formula & method & remark & result \\
\hline
amorphous Si–La–Al–O (23.6 at.% Si, 6.7 at.% La, 4.9 at.% Al and 64.7 at.% O) & r²SCAN+rVV10 & a learned potential made the glass; this method failed its lab check; its conductivities tend to be low & Allen-Feldman thermal conductivity (600 K) 0.890 W/(m K) \\
amorphous Si–Sr–O (29.6 at.% Si, 5.6 at.% Sr and 64.8 at.% O) & r²SCAN+rVV10 & a learned potential made the glass; this method failed its lab check; its conductivities tend to be low & Allen-Feldman thermal conductivity (100 K) 0.379 W/(m K); Allen-Feldman thermal conductivity (150 K) 0.519 W/(m K); Allen-Feldman thermal conductivity (200 K) 0.618 W/(m K); Allen-Feldman thermal conductivity (250 K) 0.690 W/(m K); Allen-Feldman thermal conductivity (400 K) 0.823 W/(m K); Allen-Feldman thermal conductivity (500 K) 0.872 W/(m K) \\
amorphous Al–Ta–Ti–O (13.2 at.% Al, 10.5 at.% Ta, 10.1 at.% Ti and 66.2 at.% O) & r²SCAN+rVV10 & a learned potential made the glass; this method failed its lab check; its conductivities tend to be low & Allen-Feldman thermal conductivity (600 K) 1.15 W/(m K) \\
amorphous SiN:H (57 at.% Si, 17 at.% N and 26 at.% H, mass density 2.455 g cm⁻³) & r²SCAN+rVV10 & a learned potential made the glass; this method failed its lab check; its conductivities tend to be low & Allen-Feldman thermal conductivity (100 K) 0.386 W/(m K); Allen-Feldman thermal conductivity (150 K) 0.522 W/(m K); Allen-Feldman thermal conductivity (200 K) 0.608 W/(m K); Allen-Feldman thermal conductivity (250 K) 0.665 W/(m K); Allen-Feldman thermal conductivity (400 K) 0.750 W/(m K); Allen-Feldman thermal conductivity (500 K) 0.776 W/(m K) \\
amorphous In–Ga–Sn–O (24.8 at.% In, 11.4 at.% Ga, 3.1 at.% Sn and 60.6 at.% O) & r²SCAN+rVV10 & a learned potential made the glass; this method failed its lab check; its conductivities tend to be low & Allen-Feldman thermal conductivity (100 K) 0.442 W/(m K); Allen-Feldman thermal conductivity (150 K) 0.581 W/(m K); Allen-Feldman thermal conductivity (200 K) 0.676 W/(m K); Allen-Feldman thermal conductivity (250 K) 0.741 W/(m K); Allen-Feldman thermal conductivity (400 K) 0.841 W/(m K); Allen-Feldman thermal conductivity (500 K) 0.870 W/(m K) \\
amorphous Si:H (91 at.% Si and 9 at.% H, mass density 2.272 g cm⁻³) & r²SCAN+rVV10 & a learned potential made the glass; this method failed its lab check; its conductivities tend to be low & Allen-Feldman thermal conductivity (100 K) 0.446 W/(m K); Allen-Feldman thermal conductivity (150 K) 0.580 W/(m K); Allen-Feldman thermal conductivity (200 K) 0.657 W/(m K); Allen-Feldman thermal conductivity (250 K) 0.702 W/(m K); Allen-Feldman thermal conductivity (400 K) 0.760 W/(m K); Allen-Feldman thermal conductivity (500 K) 0.776 W/(m K) \\
amorphous Al–Y–La–O (24.8 at.% Al, 12.4 at.% Y, 2.8 at.% La and 60 at.% O) & r²SCAN+rVV10 & a learned potential made the glass; this method failed its lab check; its conductivities tend to be low & Allen-Feldman thermal conductivity (600 K) 1.17 W/(m K) \\
amorphous C80Si20 at 3.101 g/cm³ & r²SCAN+rVV10 & a learned potential made the glass; the glass is under strong stress; this method failed its lab check; its conductivities tend to be low & Allen-Feldman thermal conductivity (600 K) 1.98 W/(m K) \\
amorphous Ti–Al–O (20.1 at.% Ti, 15.8 at.% Al and 64 at.% O) & r²SCAN+rVV10 & a learned potential made the glass; this method failed its lab check; its conductivities tend to be low & Allen-Feldman thermal conductivity (600 K) 1.59 W/(m K) \\
amorphous Al–B–O (20 at.% Al, 20 at.% B and 60 at.% O) & r²SCAN+rVV10 & a learned potential made the glass; this method failed its lab check; its conductivities tend to be low & Allen-Feldman thermal conductivity (100 K) 0.413 W/(m K); Allen-Feldman thermal conductivity (150 K) 0.604 W/(m K); Allen-Feldman thermal conductivity (200 K) 0.746 W/(m K); Allen-Feldman thermal conductivity (250 K) 0.852 W/(m K); Allen-Feldman thermal conductivity (400 K) 1.04 W/(m K); Allen-Feldman thermal conductivity (500 K) 1.11 W/(m K) \\
amorphous GeTeSeS (atomic ratio Ge:Te:Se:S = 32:50:13:5) & r²SCAN+rVV10 & a learned potential made the glass; this method failed its lab check; its conductivities tend to be low & Allen-Feldman thermal conductivity (600 K) 0.129 W/(m K) \\
amorphous Al–Hf–O–N (35.1 at.% Al, 8.8 at.% Hf, 28.1 at.% O and 28.1 at.% N) & r²SCAN+rVV10 & a learned potential made the glass; this method failed its lab check; its conductivities tend to be low & Allen-Feldman thermal conductivity (100 K) 0.379 W/(m K); Allen-Feldman thermal conductivity (150 K) 0.611 W/(m K); Allen-Feldman thermal conductivity (200 K) 0.798 W/(m K); Allen-Feldman thermal conductivity (250 K) 0.940 W/(m K); Allen-Feldman thermal conductivity (400 K) 1.18 W/(m K); Allen-Feldman thermal conductivity (500 K) 1.26 W/(m K) \\
amorphous GeTe (atomic ratio Ge:Te = 38:62) & r²SCAN+rVV10 & a learned potential made the glass; this method failed its lab check; its conductivities tend to be low & Allen-Feldman thermal conductivity (600 K) 0.145 W/(m K) \\
amorphous Si–O–N (37.5 at.% Si, 37.5 at.% O and 25 at.% N) & r²SCAN+rVV10 & a learned potential made the glass; this method failed its lab check; its conductivities tend to be low & Allen-Feldman thermal conductivity (600 K) 1.44 W/(m K) \\
amorphous GaGeAsTe (atomic ratio Ga:Ge:As:Te = 30:14:6:50) & r²SCAN+rVV10 & a learned potential made the glass; this method failed its lab check; its conductivities tend to be low & Allen-Feldman thermal conductivity (600 K) 0.167 W/(m K) \\
amorphous GeSiTeSe (atomic ratio Ge:Si:Te:Se = 28:20:30:22) & r²SCAN+rVV10 & a learned potential made the glass; this method failed its lab check; its conductivities tend to be low & Allen-Feldman thermal conductivity (600 K) 0.156 W/(m K) \\